DFT results

| Compound | System | Method | Remark | Lower limit of log10 of the uptake-rate ratio Cu(111)/Al2O3 at 150 °C | Lower limit of log10 of the uptake-rate ratio Cu(111)/Al2O3 at 350 °C | Orders of magnitude by which uptake on Cu(111) is faster than on Al2O3 at 150 °C, upper limit | Orders of magnitude by which uptake on Cu(111) is faster than on Al2O3 at 350 °C, upper limit |
|---|---|---|---|---|---|---|---|
| bare Cu(111) as against amorphous Al2O3 with 7.2 × 10¹⁴ OH/cm² | initial uptake of HfCl4 after the inhibitor acetic acid (100 Pa; a layer with a one-molecule gap in each cell wherever it stays), precursor at 10 Pa | transition-state theory on rev-vdW-DF2//r2SCAN+rVV10 (no better than guessing on published processes) | this method missed its lab check on sticking probabilities; first steps on ideal surfaces, not a film's selectivity; one patch of a glass that a learned potential made; the limits are for a further step that takes 1 s or no time; the slab has a lower form; this approach missed its lab check on selectivity; uptake on Al2O3 is rough; uptake on Cu(111) is rough | 0.0 | -2.4 | 10.5 | 8.6 |